First-principles data

[optB88-vdW//rev-vdW-DF2] CH2C(CH)N_ads → CHC(CH)N_ads + H_ads on silicon-terminated CoSi2(111) (remark: not checked against measurements): ΔE_rxn (species adsorbed separately) = 0.64 eV
[HSE06-D3(BJ)//r2SCAN+rVV10] a-TiO2 slab with 4.1 surface OH per nm², reaction [C4H9S]* + Ru(tmm)(CO)3 → [C4H9S]Ru(tmm)(CO)2* + CO (Ru(tmm)(CO)3 = tricarbonyl(trimethylenemethane)ruthenium) at a full inhibitor layer of butanethiol (bound by BuSH + OH* → C4H9S* + H2O; 2.7 per nm²), less one molecule per cell,, 1.46 nm² cell (remark: not checked against measurements; one patch of a glass that a learned potential made): reaction energy with the products still adsorbed, referenced to the separated reactants = -0.12 eV, overall reaction energy, separated reactants to separated products = 0.09 eV
[optB88-vdW//r2SCAN+rVV10] a-Si3N4 with 4.3 NH2/nm² and 4.3 NH/nm², reaction C5H9O2* + H* → tBuCOOH at a full inhibitor layer of pivalic acid (bound by tBuCOOH + NH2* → C5H9O2* + NH3; 3.4 per nm²), 1.16 nm² cell (remark: r2SCAN+rVV10 missed its lab check on layers' densities and losses; its edge-sharing tetrahedra may be unusually reactive; one patch of a glass that a learned potential made; the slab has a lower form): reaction energy to the adsorbed products = 1.62 eV, E_rxn, separated final state = 3.92 eV, product desorption energy = 2.30 eV
[HSE06-D3(BJ)//r2SCAN+rVV10] H-covered GaN(0001), with one Mg atom in the nearest like top site that isn't bonded to the site, reaction H* + H* → H2(g) (recombinative desorption) at two neighbouring top atoms (Ga-H and Ga-H), H on three top atoms in four, 1.05 nm² cell (remark: not checked against measurements; other bonds change too; the surface rearranged as it relaxed): overall reaction energy, products separated = 0.28 eV, ΔE_r to the adsorbed product state, prior to desorption = 0.06 eV, E_des of the gaseous product = 0.23 eV
[RPBE//r2SCAN+rVV10] Pt(111) with 8.4 F/nm² on the terrace, etch step *PtF3 + *F → PtF4(g) (the Pt is an adatom, and takes F from the terrace), 1.07 nm² cell (remark: not checked against measurements; its electronic state is in doubt; the open-shell product is less sure): energy of reaction with the products at infinite separation = 0.05 eV
[optB88-vdW//rev-vdW-DF2] CH3CHC(O)CHCCHCHC* dissociation into CH3CHC(O)CHC* and CHCHC* on Ru(0001) (remark: not checked against measurements): ΔE_rxn (species adsorbed separately) = 0.24 eV
[optB88-vdW//r2SCAN+rVV10] a-HfO2 slab with 6.7 surface OH per nm², reaction [C6H6N]* + MoCl5 → Cl* + [C6H6N]MoCl4 at a full inhibitor layer of aniline (bound by aniline + OH* → C6H6N* + H2O; 4.2 per nm²), 1.19 nm² cell (remark: not checked against measurements; one patch of a glass that a learned potential made): reaction energy with the products still adsorbed, referenced to the separated reactants = -1.88 eV
[RPBE//rev-vdW-DF2] SiClN(CH3)2* → SiN(CH3)2* + Cl* on the Mo/Si-terminated (110) surface of tetragonal MoSi2 (remark: not checked against measurements): ΔE_rxn (species adsorbed separately) = 0.09 eV
[rev-vdW-DF2] reaction Al(CH3CH(CH2)CH3)(Me-amd)* → Al(CH3CH(CH2)CH3)* + Me-amd* on Al-terminated θ-CuAl2(001), Me-amd: N,N'-dimethylacetamidinate (remark: this method puts whole depositions too far uphill): ΔE_rxn (species adsorbed separately) = 0.23 eV
[rev-vdW-DF2] reaction Rh(EtCp)(cod)* → Rh(cyclo[CH2CH2CHCHCH2CHCHCH])(EtCp)* + H* on Rh(111), cod: 1,5-cyclooctadiene (remark: this method puts whole depositions too far uphill): ΔE_rxn (species adsorbed separately) = -1.77 eV
[optB88-vdW//rev-vdW-DF2] the reaction Mo(C2H4)I3* → MoI3* + C2H4* on Mo(110) (remark: this method puts whole depositions too far uphill; a bond is so stretched that an adsorbate may be little more than its pieces): ΔE_rxn (species adsorbed separately) = -0.28 eV
[HSE06-D3(BJ)//r2SCAN+rVV10] (100)-(2×1) Si0.5Ge0.5 with one H on each dimer atom, etch step (*Si)2(*SiH)GeH + F2(g) → (*Si)2GeHF + *SiHF (F2 breaking the Ge-Si dimer bond), at a site where one Ge atom starts bonded to H at 1.54, Si at 2.40, Si at 2.41, Si at 2.44 Å, 1.22 nm² cell (remark: not checked against measurements; one random arrangement of the alloy): reaction energy referenced to the separated reactants = -6.90 eV, energy of reaction at the most stable site found, referenced to the separated reactants = -7.05 eV
[RPBE//rev-vdW-DF2] CH3C(CH3)OH* dissociation to CH3C(CH2)OH* + H* at the (0001) surface of cobalt (remark: not checked against measurements): ΔE_rxn (species adsorbed separately) = -0.36 eV
[RPBE//rev-vdW-DF2] HCN_ads → CN_ads + H_ads on silicon-terminated Mo3Si(110) (remark: not checked against measurements): ΔE_rxn (species adsorbed separately) = 0.63 eV
[RPBE//rev-vdW-DF2] the reaction SiH2F2* → SiH2F* + F* on Si-terminated IrSi(011) (axes b < a < c) (remark: not checked against measurements): ΔE_rxn (species adsorbed separately) = -1.33 eV
[optB88-vdW//rev-vdW-DF2] AlHCl_ads → AlCl_ads + H_ads on aluminum-terminated Al3Ta(110) (remark: this method puts whole depositions too far uphill): ΔE_rxn (species adsorbed separately) = 0.62 eV
[RPBE//rev-vdW-DF2] the reaction SiH3N(CH3)2* → SiH2N(CH3)2* + H* on Ni/Si-terminated NiSi(111) (remark: not checked against measurements): ΔE_rxn (species adsorbed separately) = -1.14 eV
[rev-vdW-DF2] the reaction Al(CH3)3* → Al(CH3)2* + CH3* on W(110) (remark: this method puts whole depositions too far uphill): ΔE_rxn (species adsorbed separately) = -0.66 eV
[rev-vdW-DF2] reaction (Cp)* → CHCHCHCHCH* on Si-terminated PtSi(011) (axes b < a < c) (remark: not checked against measurements): ΔE_rxn (species adsorbed separately) = 0.30 eV
[r2SCAN+rVV10//rev-vdW-DF2] the reaction Ta(N(CH3)2)3N* → Ta(N(CH3)2)2N* + N(CH3)2* on N-terminated ε-TaN(10-11) (remark: this method puts whole depositions too far uphill): ΔE_rxn (species adsorbed separately) = -1.12 eV
[rev-vdW-DF2 on r2SCAN+rVV10 geometries] organosilicate glass (SiCOH) with one methyl group to three Si (modelled as Si30C10O55H30), reaction Si-O + NH3 → Si-NH2 + H-O of one molecule with one Si-O bond, at one 1.62 Å bond picked as typical, with the attacked Si bonded to 4 O, and the leaving O to 2 Si at an angle of 137° to the bond (remark: the same calculation in r2SCAN+rVV10 missed its lab check on reaction energies; the glass is a bond-switching model): reaction energy ΔE referenced to the isolated molecule and the bare glass, negative if favorable = 1.10 eV
[r2SCAN+rVV10] AlN(0001), with NH2 on three in four of the top Al atoms and NH3 on the rest, reaction N-H* + HfCpCl3 → N-HfCl3* + CpH (HfCpCl3 = trichloro(cyclopentadienyl)hafnium), 1.00 nm² cell (remark: not checked against measurements; the polar slab has an unscreened field): reaction energy with the products still adsorbed, referenced to the separated reactants = -1.05 eV, overall reaction energy, separated reactants to separated products = -0.70 eV, product desorption energy = 0.35 eV
[rev-vdW-DF2] CF2C(O)CCO* dissociation to CFC(O)CCO* + F* at the (111) surface of copper (remark: not checked against measurements): ΔE_rxn (species adsorbed separately) = -0.16 eV
[optB88-vdW//r2SCAN+rVV10] a-Al2O3 slab with 7.2 surface OH per nm², reaction [C6H5S]* + Mo(CO)6 → [C6H5S]Mo(CO)5* + CO at a full inhibitor layer of benzenethiol (bound by PhSH + OH* → C6H5S* + H2O; 2.7 per nm²), 1.11 nm² cell (remark: not checked against measurements; one patch of a glass that a learned potential made; the slab has a lower form): reaction energy with the products still adsorbed, referenced to the separated reactants = -0.46 eV, overall reaction energy, separated reactants to separated products = -0.19 eV